{"compound": "one Ti atom adsorbed on 4% biaxially tensile-strained free-standing pristine monolayer 1H-WSe2", "system": "at the minimum-energy position", "method": "r2SCAN+rVV10", "remark": "at its deepest site the atom has taken the place of one W, which it pushed off", "d_⊥ from the sheet mid-plane [angstrom]": 0.00, "Bader effective charge of Ti, positive for electron loss [e]": 1.43, "Hirshfeld moment on Ti [Bohr magnetons]": 0.00, "total magnetisation [Bohr magnetons]": 0.0, "nearest-neighbour Ti–Se distance [angstrom]": 2.42, "nearest-neighbour Ti–W distance [angstrom]": 2.47}
{"compound": "one V atom on free-standing monolayer 1H-MoTe2 with one Mo vacancy", "system": "where it lands", "method": "r2SCAN+rVV10", "remark": "this method missed its lab check", "d_⊥ from the sheet mid-plane [angstrom]": 3.25}
{"compound": "one S atom on suspended monolayer hexagonal BN with a single B vacancy, its 3 rim atoms substituted with O", "system": "transition-state structure for through-plane transport", "method": "r2SCAN+rVV10", "remark": "bonds of the sheet break open", "absolute height relative to the sheet midplane [angstrom]": 0.63, "Bader net charge Q_S [e]": -0.17, "PAW-sphere magnetic moment of S [Bohr magnetons]": 0.00, "shortest distance between the guest S and the O atoms of the sheet [angstrom]": 1.71, "shortest distance between the guest S and the B atoms of the sheet [angstrom]": 1.79, "maximum displacement d_max of any atom in the sheet [angstrom]": 1.46}
{"compound": "one Cs atom on free-standing monolayer 1T-HfS2 with two S vacancies, one in each face and as close as they can be", "system": "where it lands", "method": "r2SCAN+rVV10", "remark": "this method missed its lab check", "d_⊥ from the sheet mid-plane [angstrom]": 3.57}
{"compound": "single-atom Ru on a suspended graphene monolayer with a 21.8° misorientation tilt grain boundary built from pentagons and heptagons", "system": "at the minimum-energy position", "method": "r2SCAN+rVV10", "d_⊥ from the sheet mid-plane [angstrom]": 1.73, "Bader effective charge of Ru, positive for electron loss [e]": 0.50, "Hirshfeld moment on Ru [Bohr magnetons]": 1.73, "total magnetisation [Bohr magnetons]": 2, "nearest-neighbour Ru–C distance [angstrom]": 2.14}
{"compound": "isolated Ga atom on substrate-free 1H-MoTe2 single layer with a through-thickness Te divacancy, one Te atom missing from each face at the same lateral site", "system": "at the minimum-energy position", "method": "r2SCAN+rVV10", "remark": "at its deepest site the atom has taken the place of one Mo, which it pushed off", "d_⊥ from the sheet mid-plane [angstrom]": 0.00, "Bader effective charge of Ga, positive for electron loss [e]": 0.10, "Hirshfeld moment on Ga [Bohr magnetons]": 0.12, "total magnetisation [Bohr magnetons]": 1, "nearest-neighbour Ga–Mo distance [angstrom]": 2.60}